DFT results

| compound | system | functional | remark | result |
|---|---|---|---|---|
| 4-layer WSe$_{2}$ with AbA BcB AbA BcB stacking | stacking listed bottom to top, anions in uppercase | rev-vdW-DF2 | not checked against measurements | lattice constant (fixed at the lone layer's) 3.299 Å; interlayer binding energy (per interface) 22.44 meV/Å²; electrostatic potential step (vacuum above minus below) -53.5 mV; out-of-plane 2D polarization (positive upward) -0.474 pC/m |
| a bilayer of α-In2Se3 (fourfold side down) on α-In2Se3 (fourfold side up) sliding from AcBbA BcCaB to AcBbA CaAbC stacking | under a vertical pressure of 2 GPa, sites lettered from the bottom, anions in capitals | LDA | not checked against measurements; a layer's own planes slip at some shifts, so it may keep its form only by symmetry | lattice constant (fixed at the lone layer's) 3.982 Å; change in the electrostatic potential step (vacuum above minus below) 41.1 mV; switchable 2D polarization (half the magnitude of the change in the vertical dipole per area) 0.182 pC/m |
| antiparallel bilayer of CdI2-type PbCl2 on InSe sliding from AbbA BaC to AbbA CbA stacking | site order bottom to top, uppercase = anion, coherently strained layers | LDA | not checked against measurements | lattice constant 4.011 Å; change in the electrostatic potential step (vacuum above minus below) 51.1 mV; switchable 2D polarization (half the magnitude of the change in the vertical dipole per area) 0.226 pC/m; sliding barrier (out of AbbA BaC stacking) 19.08 meV per unit cell; sliding barrier per area (out of AbbA BaC stacking) 1.370 meV/Å²; sliding barrier (out of AbbA CbA stacking) 18.30 meV per unit cell |
| parallel-stacked WS$_{2}$/MoS$_{2}$/WS$_{2}$ sandwich structure (AbA BcB AbA) | site order bottom to top, uppercase = anion, coherently strained layers | optB86b-vdW | not checked against measurements | lattice constant 3.166 Å; interlayer binding energy (per interface) 25.19 meV/Å²; electrostatic potential step (vacuum above minus below) 0.0 mV; out-of-plane 2D polarization (positive upward) 0.000 pC/m |
| a bilayer of α-In2Se3-type In2S3 (fourfold side up) on α-In2Se3-type In2S3 (fourfold side down) sliding from AbBcA BcAaB to AbBcA CaBbC stacking | sites lettered from the bottom, anions in capitals | r2SCAN+rVV10 | not checked against measurements | lattice constant (fixed at the lone layer's) 3.868 Å; magnitude of the electrostatic potential step across a lone α-In2Se3-type In2S3 layer on this lattice 1.64 V; interlayer binding energy (in AbBcA CaBbC stacking) 16.18 meV/Å²; peak interlayer shear stress (out of AbBcA CaBbC stacking) 382 MPa |
| a parallel bilayer of PtSe2 sliding from AbC AbC to AbC BcA stacking | sites lettered from the bottom, anions in capitals | optB86b-vdW | not checked against measurements | lattice constant (fixed at the lone layer's) 3.710 Å |
| 5-layer stack of MoS2 in AbA BcB CbC BcB AbA stacking | stacking listed bottom to top, anions in uppercase | r2SCAN+rVV10 | - | lattice constant (fixed at the lone layer's) 3.171 Å |
| bilayer of H-WSTe (S-W-Te from the bottom) on WSe2 sliding from AbA BaB to AbA CbC stacking | site order bottom to top, uppercase = anion, coherently strained layers | LDA | not checked against measurements | lattice constant 3.276 Å; change in the electrostatic potential step (vacuum above minus below) -43.2 mV; switchable 2D polarization (half the magnitude of the change in the vertical dipole per area) 0.191 pC/m; sliding barrier (out of AbA BaB stacking) 27.47 meV per unit cell; sliding barrier per area (out of AbA BaB stacking) 2.957 meV/Å²; sliding barrier (out of AbA CbC stacking) 6.74 meV per unit cell |
| a parallel bilayer of H-MoTe2 sliding from AbA BcB to AbA CaC stacking | at -4% biaxial strain, sites lettered from the bottom, anions in capitals | rev-vdW-DF2 | not checked against measurements | lattice constant (fixed at the lone layer's with this strain) 3.382 Å; change in the electrostatic potential step (vacuum above minus below) 71.2 mV; switchable 2D polarization (half the magnitude of the change in the vertical dipole per area) 0.315 pC/m; 2D elastic constant C11 of one layer 122.6 N/m; 2D elastic constant C12 of one layer 24.5 N/m |
| a 5-layer stack of BN in Ab Ca Ab Bc Cb stacking | sites lettered from the bottom, anions in capitals | optB86b-vdW | not checked against measurements | lattice constant (fixed at the lone layer's) 2.510 Å; interlayer binding energy (per interface) 25.49 meV/Å²; electrostatic potential step (vacuum above minus below) 150.4 mV; out-of-plane 2D polarization (positive upward) 1.332 pC/m |
| antiparallel-stacked HfS$_{2}$ bilayer (interlayer sliding, AbC AcB → AbC BaC) | 2 GPa pressure applied perpendicular to the layers, first letter is the lowest site, anion sites in capitals | optB86b-vdW | not checked against measurements | lattice constant (fixed at the lone layer's) 3.612 Å; change in the electrostatic potential step (vacuum above minus below) -100.1 mV; switchable 2D polarization (half the magnitude of the change in the vertical dipole per area) 0.443 pC/m; 2D elastic constant C11 of one layer 84.6 N/m; 2D elastic constant C12 of one layer 14.8 N/m |
| bilayer of WSSe (S-W-Se from the bottom) on MoSe2 sliding from AbA BcB to AbA CaC stacking | site order bottom to top, uppercase = anion, coherently strained layers | r2SCAN+rVV10 | not checked against measurements | lattice constant 3.267 Å; biaxial strain of the MoSe2 layer -1.07 %; biaxial strain of the WSSe (S-W-Se from the bottom) layer 0.93 %; magnitude of the electrostatic potential step across a lone WSSe layer on this lattice 0.707 V; change in the electrostatic potential step (vacuum above minus below) 112.4 mV; switchable 2D polarization (half the magnitude of the change in the vertical dipole per area) 0.497 pC/m |
| bilayer of WSSe (Se-W-S from the bottom) on WSSe (S-W-Se from the bottom) sliding from AbA BaB to AbA CbC stacking | stacking listed bottom to top, anions in uppercase | r2SCAN+rVV10 | not checked against measurements | lattice constant (fixed at the lone layer's) 3.237 Å; magnitude of the electrostatic potential step across a lone WSSe layer on this lattice 0.716 V; interlayer binding energy (in AbA BaB stacking) 22.20 meV/Å²; sliding barrier (out of AbA BaB stacking) 27.69 meV per unit cell; sliding barrier per area (out of AbA BaB stacking) 3.052 meV/Å²; sliding barrier (out of AbA CbC stacking) 1.94 meV per unit cell |
| antiparallel-stacked HfSe$_{2}$ bilayer (interlayer sliding, AbC AcB → AbC BaC) | stacking listed bottom to top, anions in uppercase | rev-vdW-DF2 | not checked against measurements | lattice constant (fixed at the lone layer's) 3.734 Å; change in the electrostatic potential step (vacuum above minus below) -161.0 mV; switchable 2D polarization (half the magnitude of the change in the vertical dipole per area) 0.713 pC/m; 2D elastic constant C11 of one layer 72.4 N/m; 2D elastic constant C12 of one layer 13.2 N/m |
| stack of 5 WS$_{2}$ monolayers arranged AbA, BcB, CaC, AbA, BcB from bottom to top | stacking listed bottom to top, anions in uppercase | r2SCAN+rVV10 | - | lattice constant (fixed at the lone layer's) 3.173 Å; electrostatic potential step (vacuum above minus below) -217.7 mV; out-of-plane 2D polarization (positive upward) -1.928 pC/m |
| a bilayer of α-In2Se3-type Ga2S3 (fourfold side up) on α-In2Se3-type Ga2S3 (fourfold side down) sliding from AbBcA BaCcB to AbBcA CbAaC stacking | sites lettered from the bottom, anions in capitals | LDA | not checked against measurements | lattice constant (fixed at the lone layer's) 3.554 Å; change in the electrostatic potential step (vacuum above minus below) -89.7 mV; switchable 2D polarization (half the magnitude of the change in the vertical dipole per area) 0.397 pC/m; peak interlayer shear stress 347 MPa; 2D elastic constant C11 of one layer 113.6 N/m; 2D elastic constant C12 of one layer 42.7 N/m |
| an antiparallel bilayer of PtS2 on GaS sliding from AbbA BaC to AbbA CbA stacking | sites lettered from the bottom, anions in capitals, strained to a common lattice | r2SCAN+rVV10 | not checked against measurements | lattice constant 3.552 Å; biaxial strain of the GaS layer -0.69 %; biaxial strain of the PtS2 layer 0.69 %; change in the electrostatic potential step (vacuum above minus below) -90.1 mV; switchable 2D polarization (half the magnitude of the change in the vertical dipole per area) 0.399 pC/m; interlayer binding energy (in AbbA CbA stacking) 16.76 meV/Å² |
| a parallel bilayer of MoSe2 sliding from AbA BcB to AbA CaC stacking | under a vertical pressure of 1 GPa, sites lettered from the bottom, anions in capitals | LDA | not checked against measurements | lattice constant (fixed at the lone layer's) 3.244 Å; change in the electrostatic potential step (vacuum above minus below) 168.9 mV; switchable 2D polarization (half the magnitude of the change in the vertical dipole per area) 0.748 pC/m; sliding barrier 28.43 meV per unit cell; sliding barrier per area 3.119 meV/Å²; peak interlayer shear stress 847 MPa |
| parallel-aligned 2L InSe under interlayer sliding from AbbA-BccB to AbbA-CaaC stacking | 1 GPa pressure applied perpendicular to the layers, first letter is the lowest site, anion sites in capitals | LDA | not checked against measurements | lattice constant (fixed at the lone layer's) 3.951 Å; change in the electrostatic potential step (vacuum above minus below) 37.1 mV; switchable 2D polarization (half the magnitude of the change in the vertical dipole per area) 0.164 pC/m; sliding barrier 33.91 meV per unit cell; sliding barrier per area 2.508 meV/Å²; peak interlayer shear stress 554 MPa |
| 4-layer stack of MoSi2N4 in AbBcBbA BcCaCcB CaAbAaC AbBcBbA stacking | stacking listed bottom to top, anions in uppercase | LDA | not checked against measurements | lattice constant (fixed at the lone layer's) 2.878 Å; electrostatic potential step (vacuum above minus below) 408.0 mV; out-of-plane 2D polarization (positive upward) 3.613 pC/m |
| monolayer PtSe$_{2}$ on monolayer HfSe$_{2}$ (parallel, AbC AbC → AbC BcA sliding) | site order bottom to top, uppercase = anion, coherently strained layers | LDA | not checked against measurements | lattice constant 3.676 Å; change in the electrostatic potential step (vacuum above minus below) 72.1 mV; switchable 2D polarization (half the magnitude of the change in the vertical dipole per area) 0.319 pC/m; sliding barrier (out of AbC AbC stacking) 50.19 meV per unit cell; sliding barrier per area (out of AbC AbC stacking) 4.287 meV/Å²; sliding barrier (out of AbC BcA stacking) 4.40 meV per unit cell |
| bilayer of α-In2Se3-type Ga2Se3 (fourfold side up) on α-In2Se3-type Ga2Se3 (fourfold side down) sliding from AbBcA BaCcB to AbBcA CbAaC stacking | stacking listed bottom to top, anions in uppercase | optB86b-vdW | not checked against measurements | lattice constant (fixed at the lone layer's) 3.800 Å; change in the electrostatic potential step (vacuum above minus below) -104.0 mV; switchable 2D polarization (half the magnitude of the change in the vertical dipole per area) 0.460 pC/m; 2D elastic constant C11 of one layer 85.7 N/m; 2D elastic constant C12 of one layer 37.5 N/m |
| 3-layer stack of GaSe in AbbA BaaB AbbA stacking | stacking listed bottom to top, anions in uppercase | optB86b-vdW | not checked against measurements | lattice constant (fixed at the lone layer's) 3.773 Å; interlayer binding energy (per interface) 18.56 meV/Å²; electrostatic potential step (vacuum above minus below) 0.0 mV; out-of-plane 2D polarization (positive upward) 0.000 pC/m |
| antiparallel-stacked ZrSe$_{2}$ bilayer (interlayer sliding, AbC AcB → AbC BaC) | 1 GPa pressure applied perpendicular to the layers, first letter is the lowest site, anion sites in capitals | LDA | not checked against measurements | lattice constant (fixed at the lone layer's) 3.709 Å; 2D elastic constant C11 of one layer 70.2 N/m; 2D elastic constant C12 of one layer 13.5 N/m |